Computed values

CoSnF4 in Pna21; r2SCAN+U+rVV10; volume 13.3 Å³ per atom
ScMgNi5 in R3m; DFT (r2SCAN) (remark: the magnetic order is undecided); largest atomic moment 0.51 μB; magnetisation 0.11 T; size of the spin polarisation at Fermi level 23 %
La2RhSe in R-3m; DFT (r2SCAN); formation energy -1.46 eV per atom
CsMn2SbBr2 in P-4m2; DFT (r2SCAN); formation energy -0.88 eV per atom
GaO4Zr in C2/m; DFT (r2SCAN); volume 12.4 Å³ per atom
B2Ti3 in Cmmm; DFT (r2SCAN); volume 12.0 Å³ per atom
Ga4AlAs5 in I-4m2; DFT (r2SCAN); formation energy -0.49 eV per atom
N4Ti3V in Pm-3m; DFT (r2SCAN); formation energy -1.79 eV per atom
Ba2ZnSe3 in Pnma, no spin; DFT (r2SCAN); density 5.29 g/cm³; cohesive energy 4.07 eV/atom
rubidium tetrafluoroborate in Pnma; hybrid DFT (HSE06); calculated least direct gap 10.36 eV
CuRu2Sn in P3; DFT (r2SCAN); magnetic moment 0.00 μB per atom
BNi3P2W3 in P-62m; DFT (r2SCAN); volume 11.6 Å³ per atom
ordered Mg0.25Zn0.75Se in I-42m; AMSET (on r2SCAN's bands); mobility of electrons in the cell 331.5 cm²/(V s); mobility of holes in the cell 30.6 cm²/(V s)
MnTh2N4 in I4/mmm, (001) surface; DFT (PBEsol); surface energy 1.52 J/m²
Th2OsGa in Fm-3m; DFT (r2SCAN); volume 23.7 Å³ per atom
Gd4O5 in P2; DFT (r2SCAN); largest atomic moment 8.32 μB; magnetisation 0.00 T; lead of parallel spins over the best other order -5 meV per magnetic atom